DFT results

TASK predicts that a Ge vacancy near the interface of SiO2 on Si0.75Ge0.25(001) strained to Si (2.1 Å into the Si0.75Ge0.25 from interface 1, at a site bonded to 1 Ge + 3 Si) (remark: one site in one model; the defect moves or rebonds away from this site; includes a wider rearrangement of the stack; its rebonding leaves an atom further out short of a bond; the same calculation in HSE06 missed its lab check) has a transition level above valence band of Si0.75Ge0.25 (0/-1) of 0.15 eV.